Calculated properties

At the HSE level, a (001)-oriented PdTa4 surface (space group Fmmm, no. 69) (11.1 Å slab) (remark: doubtful: it includes the strain energy of another functional's geometry) shows a surface energy of 2.61 J/m².
At the mBEEF level, a (110)-oriented W3Ti surface (space group Fm-3m, no. 225) (6.7 Å slab) (remark: doubtful: it includes the strain energy of another functional's geometry) shows a surface energy of 3.07 J/m².
At the HSE12 level, the (10-10) surface of TaNbN2 (space group P-62m) (14.6 Å film) (remark: doubtful: it includes the strain energy of another functional's geometry) shows a surface energy of 3.62 J/m².
According to LDA, a (11-20)-oriented Cs2SiH6 surface (space group P-3m1, no. 164) (11.5 Å slab) (remark: doubtful: it includes the strain energy of another functional's geometry) has a surface energy of 0.35 J/m².
According to mBEEF, a (010)-oriented CrV surface (space group Cmmm, no. 65) (8.3 Å slab) (remark: doubtful: the cell isn't fully relaxed) has a surface energy of 2.86 J/m².
At the HSE level, a (100)-oriented Ga2AgRhLa surface (space group P4/nmm, no. 129) (8.6 Å slab) (remark: doubtful: it includes the strain energy of another functional's geometry) shows a surface energy of 1.15 J/m².
At the vdW-DF-C09 level, a (10-10)-oriented Zn5Au surface (space group P-62m, no. 189) (8.2 Å slab) (remark: doubtful: it includes the strain energy of another functional's geometry) shows a surface energy of 1.76 J/m².
At the GGA-PBEsol level, the (0001) surface of Ba6Sr8Ca (space group R-3) (8.5 Å film) shows a surface energy of 0.40 J/m².